First-principles data

When a surface Co atom (bonded to H and 9 Co, and to Ge of the adsorbate; 0.1 Å above the adsorbate-free surface's top heavy atom; one of 3 alike) beside reacted GeH4 (split into GeH (on Co) and 3 × H (on Co)) on clean Co(0001) surface (adsorbed at a surface density of 1.19 × 10¹⁴ per cm²) is calculated with r2SCAN ΔSCF on r2SCAN+rVV10 geometries (remark: its lab check passed, but had no case like this; other products may be lower; about the mean of a spin-split line), the Co 2p3/2 binding energy shift relative to the substrate peak is -0.04 eV, the Co 2p3/2 XPS shift due to initial-state effects, measured from the substrate's own peak is -0.05 eV and the final-state component of the Co 2p3/2 CLS (referenced to the substrate line) is 0.01 eV.
We ran PBEsol ΔSCF on r2SCAN+rVV10 geometries on a surface Co atom (bonded to 7 Si, and to C of the adsorbate; 0.4 Å below the adsorbate-free surface's top heavy atom) beside intact adsorbed CF2 on adsorbate-free (111) surface of CoSi2 with Si/Co/Si as its top three atomic layers (adsorbed at a surface density of 0.91 × 10¹⁴ per cm²) (remark: its lab check passed, but had no case like this; at best metastable, as a reacted form is lower) and found that its Co 2p3/2 binding energy shift relative to the substrate peak is -0.03 eV.